In-Zn-O in the amorphous phase (In:Zn at. ratio 1:5), O atom (bonded to 2 In and 1 Zn at 1.94 to 2.25 Å), quenched sample no. 6, free of defects; r²SCAN (remark: such values missed their lab check; a learned potential made the glass); ¹⁷O quadrupolar coupling constant C_Q -2.56 MHz; asymmetry η_Q of the quadrupole coupling tensor 0.89
Ga-Zn-O in the amorphous phase (Ga:Zn at. ratio 5:1), O atom (bonded to 3 Ga at 1.85 to 2.05 Å), quenched sample no. 5, free of defects; r²SCAN (remark: such values missed their lab check; a learned potential made the glass); ¹⁷O quadrupolar coupling constant C_Q 5.79 MHz; asymmetry η_Q of the quadrupole coupling tensor 0.36